1. In-Ga-Zn oxide (amorphous, 1:1:4 metal atomic ratio), Zn atom (bonded to 5 O; to 4 O without the defect; 3.98 Å from the defect) at an O vacancy (charge +2; the missing O was bonded to 4 Zn; nearest metals Zn at 1.9 Å, Zn at 2.0 Å, Zn at 2.2 Å, Zn at 2.5 Å and Zn at 3.4 Å): DFT (r2SCAN) (remark: not checked against measurements; a learned potential made the glass; includes a lasting rearrangement of the glass; without the cell's charged background, about 0.2 eV higher per unit of positive charge; with the core hole its sign may differ) initial-state Zn 1s core-level binding energy shift relative to the Zn average in the defect-free film 0.16 eV, Zn 1s BE shift (initial state only, same atom, defective minus pristine) 0.40 eV
2. clean InP(110), recoil ejection of In from the surface, recoil of an In lying 0.64 Å below the topmost atom (3 In-P bonds to the surface) at 25° to the outward normal, random open azimuth, 1.47 nm² supercell at 0 K: r2SCAN+rVV10 on r2SCAN geometries (remark: not checked against measurements) unrelaxed removal energy of neutral In (all atoms fixed) 6.17 eV
3. adsorbate-free Ru(0001), loss peak (mostly the C-O stretch of O bonded to C and Ru) in the infrared difference spectrum (after less before, reacting groups only, field normal to the surface, 20 cm-1 line width) of the step W(CO)5* → W(CO)4* + CO* (earlier: W(CO)6 dissociates at its bond to CO), 1.0 nm² surface cell: r2SCAN+rVV10 (remark: not checked against measurements; the product may have lower forms) loss of infrared intensity per cell, expressed as that of a single line of equal height 1.6 km/mol
4. wurtzite AlN (space group P63mc), Ge on Al's site next to Ti on Al's site, charge +1, spin 1/2, about Cs symmetry, nucleus: Al with 4 N at 1.87 to 1.90 Å, 2.97 Å from the atom with the most spin, mean of 2 alike: DD-PBE0 on HSE06 geometries (remark: the isotropic part lacks core polarization) ²⁷Al isotropic hyperfine coupling constant 4.62 MHz, b(²⁷Al) = (A∥ − A_iso)/2 0.68 MHz
5. tungsten (space group Im-3m, cubic), adsorbed F* on the (110) facet, (5 4 -1) vicinal slab, no reconstruction, steps ∥ [1-11], terraces 11.6 Å across, 1 F/8.2 Å of step, mid-terrace adsorption with 2-fold bonding to terrace W: r2SCAN+rVV10 on rescaled PBEsol geometries (remark: not checked against measurements) energy relative to the most stable terrace site 0.01 eV
6. β-gallium(III) oxide (space group C2/m, monoclinic), Va_O-Li_Ga associate, charge -2, on the O site with 3 Ga at 1.84 to 1.94 Å and the Ga site with 6 O at 1.94 to 2.07 Å, atom: Li with 5 O at 1.95 to 2.22 Å, part of the defect: DFT (r2SCAN) (remark: the vacancy's electrons may be shared out unevenly) QTAIM atomic charge of Li in the ground state 0.86 e
7. aqueous [Mn(SO4)(H2O)5]⁺ ion, octahedral, quintet, ligand bound by 1 sulfuryl O; ligand, in any protonation state: sulfate: B3LYP-D4/C-PCM with 12 explicit outer waters mean Mn–O(sulfuryl) bond length 1.894 Å, average manganese–water bond length 2.071 Å, total number of HBs donated to the outer solvating waters 7, no. of H-bonds accepted from outer H₂O 4
8. single WSe2 sheet, one impact of a neutral 15 eV Ar atom, at normal incidence, lateral offsets 0.51 Å from Se at the top and 1.48 Å from W 1.7 Å down from the top, surface at 0 K, at F_max on the projectile: r2SCAN+rVV10 on r2SCAN geometries (remark: not checked against measurements; one trajectory, not a mean) potential energy change ΔE_pot from the resting slab and far-off projectile 9.50 eV
9. reaction Al(Me-amd)(C2H5)* → Al(Me-amd)* + C2H5* on Al/Cu-terminated η2-CuAl(001) (axes b < c < a), Me-amd: N,N'-dimethylacetamidinate: harmonic transition-state theory on RPBE//rev-vdW-DF2 (remark: a much lower path may exist) decadic logarithm of the forward rate coefficient in s⁻¹ at 200 °C 4.7, decadic logarithm of the forward rate coefficient in s⁻¹ at 300 °C 6.2, decadic logarithm of the forward rate coefficient in s⁻¹ at 400 °C 7.3, lg(k_rev/s⁻¹) at 300 °C, site-normalised, unit coverages 13.1
10. A-lanthana, point defect C_La, spin-polarized, total moment 0 μB at charge state -1 and 1 μB at charge state -2, not the lowest-energy structure but a metastable one at charge state -1: HISS (remark: it has rearranged away from the named sites; one charge is never the lowest (negative U); the same atoms are lower as another defect; the host also self-traps holes; such values missed their lab check) PL band width W(0 K) for hole capture by the -2 state 0.57 eV
11. amorphous In-Ga mixed oxide with a molar In-to-Ga ratio of 1:5, O atom (bonded to 3 Ga; 2.64 Å from the defect) at an O vacancy holding one H (charge -1; as H on metal; the missing O was bonded to 3 Ga; nearest metals Ga at 1.4 Å, Ga at 1.9 Å, Ga at 2.0 Å, Ga at 3.2 Å and Ga at 3.5 Å): DFT (r2SCAN) (remark: not checked against measurements; a learned potential made the glass; metals trap two of the electrons, and in HSE06 such forms are almost never as stable as charge +1; without the cell's charged background, about 0.2 eV higher per unit of positive charge; with the core hole its sign may differ) initial-state O 1s core-level binding energy shift relative to the O average in the defect-free film -0.05 eV, O 1s BE shift (initial state only, same atom, defective minus pristine) -0.19 eV
12. B monomer on bare GaN(10-10): r2SCAN+rVV10 nearest-neighbor N distance at the saddle point of the minimum-barrier hop 1.46 Å, height above the topmost atom of the clean surface at the saddle point of the lowest-barrier hop 0.62 Å, Bader charge at the saddle point of the lowest-barrier hop 1.59 e, size of the adatom's Hirshfeld spin moment at the activated state of the easiest hop 0.21 μ_B
13. niobium mononitride (space group P-6m2, hexagonal), Ti diffusing by the vacancy mechanism, Nb-site substitutional–vacancy pair, vacancy also on the Nb site: RPBE on r2SCAN geometries (remark: not checked against measurements) impurity–vacancy binding energy (positive if attractive) 0.16 eV
14. layered hexagonal (held flat) GaN with Ca on 8.33% of the cation sites and Zr on 8.33% of the cation sites, clamped to the wurtzite phase's (0001) plane at +2% biaxial strain, one quasi-random Ga40Ca4Zr4N48 cell: r2SCAN+rVV10 (remark: not checked against measurements) relative energy with respect to the wurtzite film 343.2 meV per formula unit
15. pre-reactive complex in the gas-phase reaction of ZrF4 with (CH3)2NNH2 forming Zr(CH3N(CH3)NH)F3 and HF, spin multiplicity 1: ωB97M-V//ωB97X-D3(BJ) (remark: not checked against measurements) relative enthalpy at 298 K (vs. separated reactants) -108.8 kJ/mol
16. rutile GeO2 (space group P42/mnm), Al on Ge's site next to Al on Ge's site, in its lowest form at each charge: HSEsol (remark: the pair may not be bound; not checked against measurements) E(-/2-) - E_VBM 0.79 eV, linear pressure coefficient of ε(-1/-2) − E_VBM 4 meV/GPa, pressure dependence of the (-1/-2) level depth below EC, d(EC − ET)/dP 48 meV/GPa
17. Hf0.5Zr0.5O2:Be (Pca2₁, 3.12% cation-site substitution, 1.56% of O sites vacant for charge balance), lattice-matched to the polar phase's (111) plane under +2% biaxial strain, own minimum-energy orientation, cation disorder from a single Zr16Hf15BeO63 SQS: r2SCAN+rVV10 (remark: not checked against measurements) shortest axis of the pseudocubic unit cell 5.087 Å, intermediate pseudocubic lattice constant 5.107 Å, longest edge of the pseudocubic cell 5.282 Å
18. gas-phase dissociation Si(NMe2)2(OMe) → Si(NMe2)(OMe) + NMe2: CCSD(T)//ωB97X-D3(BJ) (remark: not checked against measurements) energy required to break the bond at T = 0 K 1.89 eV
19. N adatom on the Mo(110) surface with an initial CH2CHCHCH2 areal density of 1.8 nm⁻², supercell area of 1.12 nm²: r2SCAN+rVV10//rev-vdW-DF2 (remark: the same calculation in rev-vdW-DF2 missed its lab check on clean surfaces; the layer has a lower arrangement that the search missed) formation energy relative to NH3(g) and H2(g) -1.11 eV, weakening of adsorption relative to the clean surface (positive if weaker) -0.16 eV
20. β-Si3N4(0001) with 6.0 NH2 and 6.0 NH per nm², band of the antisymmetric N-H stretch of weakly hydrogen-bonded NH2 bonded to Hf and Si (mixed with the N-H stretch of weakly hydrogen-bonded NH bonded to two Si; one mode per cell) at the reacting site after the step N-H* + Hf(NMe2)4 → N-Hf(NMe2)3* + HNMe2, 1.5 nm² cell: DFT (PBEsol) (remark: the product may have lower forms) mean length of the bonds involved in the stretch 1.027 Å
21. cobalt at the coincidence interface joining Ir(111) to bcc Ta(110), solute coverage 1 atom per 0.77 nm², 6:5 coincidence cell, 19.5° rotation, Ta strained 0.8% and -1.3%: DFT (r2SCAN) (remark: not checked against measurements; an idealized interface, with no sites tried inside the Ta) E_seg,min (from a bulk Ir substitutional site, negative if bound) -0.05 eV
22. overlayer of AlF on Al-terminated Ni2Al3(10-11), supercell area of 1.21 nm²: rev-vdW-DF2 (remark: lies above a mixture of thinner and denser layers in rev-vdW-DF2) work function at a coverage of 2.5 per nm² 4.56 eV, q_Bader per adsorbate (average, 2.5 nm⁻²) -0.15 e, work function at a coverage of 4.1 per nm² 5.17 eV, q_Bader per adsorbate (average, 4.1 nm⁻²) -0.24 e, work function at a coverage of 6.6 per nm² 4.56 eV
23. solid Zr(C9H15N2Si)4 (C9H15N2Si has SMILES Cc1cc[n-]c(=N[Si](C)(C)C)c1), crystalline molecular solid, P-1 symmetry, primitive-cell Z = 4: rev-vdW-DF2 (remark: this method missed its lab check on differences between like compounds; this functional's sublimation energies depend on the pseudopotentials) E_sub (no ZPE or thermal corrections) 182.4 kJ/mol, enthalpy of sublimation at 298 K, estimated as the static sublimation energy minus 2RT 177.4 kJ/mol, energy required to separate the crystal into isolated molecules frozen at their crystal geometry 200.2 kJ/mol, single-molecule energy change on optimisation in vacuo from the solid-state geometry -17.9 kJ/mol
24. transition state of the gas-phase reaction HfCpCl3 + Si(OH)(OSiH3)3 → Hf(OH)Cl3 + Si(OSiH3)3(cyclo[CHCHCHCHCH]), singlet path; second reactant: a molecular model of a lone silanol; surface modeled: silica: ωB97X-D3(BJ) (remark: another of the model's groups binds in the highest saddle, which may lie too low) unsigned imaginary frequency νi 129 cm⁻¹, r(Hf–O) for the extra bond linking the two reactants 2.28 Å, Hf-O Mayer bond order (extra bond between the reactants) 0.33, r(C–Si) for the extra bond linking the two reactants 2.66 Å, C-Si Mayer bond order (extra bond between the reactants) 0.21, overall charge on the first reactant's atoms by Hirshfeld (stockholder) partitioning -0.10 e